First-principles data

r2SCAN+rVV10 gives IrN₃F₃ (P2₁2₁2₁) a bulk modulus B of 21 GPa. r2SCAN+U predicts that Ca₃V₁₇O₂₀ (R3̄m) has a bulk modulus B of 172 GPa. r²SCAN predicts that Fe3N (C2221) has a bulk modulus B of 171 GPa. In experiments on Fe3N (ε, P6322), the bulk modulus is 172 GPa. r²SCAN predicts that PbCdRu₂O₇ (Imma) has a bulk modulus B of 160 GPa. PBEsol gives Nd₃SbTe₃ (P2₁3) a bulk modulus B of 62 GPa. r²SCAN gives CoBe₁₂ (I4/mmm) a bulk modulus B of 132 GPa. PBEsol gives LaGa₅Pb (P4/nmm) a bulk modulus B of 49 GPa. r²SCAN predicts that Li₂₀Al₄H₇F₂₅ (Cm) has a bulk modulus B of 46 GPa. r2SCAN+U+rVV10 gives ThTaMoO6 (P21/c) a bulk modulus B of 193 GPa. r²SCAN predicts that Sc₄V₆C₉ (Cm) has a bulk modulus B of 214 GPa. r2SCAN+rVV10 predicts that Sc₆In₂N₅ (P6₃/mmc) has a bulk modulus B of 148 GPa. r²SCAN predicts that KNb₄Si₈N₁₆ (P6̄m2) has a bulk modulus B of 94 GPa. r²SCAN gives In₂Mo₅O₁₀ (P1̄) a bulk modulus B of 67 GPa. r²SCAN gives Nb₂MoO₈ (Cm) a bulk modulus B of 145 GPa. r2SCAN+rVV10 predicts that GeS (germanium monosulfide) (P2₁3) has a bulk modulus B of 33 GPa. In experiments on GeS (alpha-SnS type, Pnma), the bulk modulus is 40.7 GPa. r²SCAN gives K6FeSi8 (P-1) a bulk modulus B of 17 GPa. r2SCAN+rVV10 gives BaCdTiTe4 (Ama2) a bulk modulus B of 25 GPa. r2SCAN+rVV10 predicts that Na2Pd2In (Immm) has a bulk modulus B of 48 GPa. r²SCAN predicts that Li6Zn3Ga2WS12 (P222) has a bulk modulus B of 40 GPa. r²SCAN gives Be₂BPN₄ (I4̄) a bulk modulus B of 274 GPa. r²SCAN predicts that Re₈Al₇Si₉ (P4mm) has a bulk modulus B of 227 GPa. r2SCAN+rVV10 gives Mg₂Ge₃As₂Te (P4̄m2) a bulk modulus B of 55 GPa. r²SCAN predicts that Zr₅ZnSn₃ (Pnma) has a bulk modulus B of 110 GPa. r2SCAN+rVV10 gives La₃BiSe₃ (R3c) a bulk modulus B of 63 GPa.